H interstitial in an amorphous In-Ga mixed oxide (In:Ga = 1:5 by moles of metal), 180-atom sample no. 4 | r²SCAN + transition-state theory (remark: a learned potential made the glass; not checked against measurements) | ratio of proton to deuteron diffusivity at 100 °C 2.0 | ratio of proton to deuteron diffusivity at 200 °C 1.7 | ratio of proton to deuteron diffusivity at 300 °C 1.5 | ratio of proton to deuteron diffusivity at 400 °C 1.4
H interstitial defect in amorphous In2O3, 180-atom sample no. 3 | r²SCAN + transition-state theory (remark: a learned potential made the glass; not checked against measurements) | ratio of proton to deuteron diffusivity at 100 °C 1.9 | ratio of proton to deuteron diffusivity at 200 °C 1.7 | ratio of proton to deuteron diffusivity at 300 °C 1.5 | ratio of proton to deuteron diffusivity at 400 °C 1.4
interstitial H in amorphous In-Ga-Zn oxide (In:Ga:Zn = 1:2:1), 171-atom sample no. 5 | r²SCAN + transition-state theory (remark: a learned potential made the glass; not checked against measurements) | ratio of proton to deuteron diffusivity at 100 °C 2.6 | ratio of proton to deuteron diffusivity at 200 °C 2.2 | ratio of proton to deuteron diffusivity at 300 °C 2.0 | ratio of proton to deuteron diffusivity at 400 °C 1.8
interstitial H in amorphous In-Ga-Zn oxide (In:Ga:Zn = 1:1:4), 156-atom sample no. 1 | r²SCAN + transition-state theory (remark: a learned potential made the glass; not checked against measurements) | ratio of proton to deuteron diffusivity at 100 °C 2.9 | ratio of proton to deuteron diffusivity at 200 °C 2.1 | ratio of proton to deuteron diffusivity at 300 °C 1.8 | ratio of proton to deuteron diffusivity at 400 °C 1.6
interstitial H in amorphous In-Ga-Zn-O with an In:Ga:Zn atomic ratio of 2:1:1, 171-atom sample no. 5 | r²SCAN + transition-state theory (remark: a learned potential made the glass; not checked against measurements) | ratio of proton to deuteron diffusivity at 100 °C 2.2 | ratio of proton to deuteron diffusivity at 200 °C 1.9 | ratio of proton to deuteron diffusivity at 300 °C 1.8 | ratio of proton to deuteron diffusivity at 400 °C 1.7
interstitial H in amorphous Ga-Zn oxide (Ga:Zn = 1:1), 162-atom sample no. 7 | r²SCAN + transition-state theory (remark: a learned potential made the glass; not checked against measurements) | ratio of proton to deuteron diffusivity at 100 °C 1.1 | ratio of proton to deuteron diffusivity at 200 °C 1.2 | ratio of proton to deuteron diffusivity at 300 °C 1.2 | ratio of proton to deuteron diffusivity at 400 °C 1.3
interstitial H in amorphous In-Ga-Zn oxide (In:Ga:Zn = 5:1:6), 162-atom sample no. 1 | r²SCAN + transition-state theory (remark: a learned potential made the glass; not checked against measurements) | ratio of proton to deuteron diffusivity at 100 °C 2.7 | ratio of proton to deuteron diffusivity at 200 °C 2.1 | ratio of proton to deuteron diffusivity at 300 °C 1.8 | ratio of proton to deuteron diffusivity at 400 °C 1.7
H interstitial in an amorphous In-Zn mixed oxide (In:Zn = 2:1 by moles of metal), 168-atom sample no. 7 | r²SCAN + transition-state theory (remark: a learned potential made the glass; not checked against measurements) | ratio of proton to deuteron diffusivity at 100 °C 2.1 | ratio of proton to deuteron diffusivity at 200 °C 1.7 | ratio of proton to deuteron diffusivity at 300 °C 1.5 | ratio of proton to deuteron diffusivity at 400 °C 1.4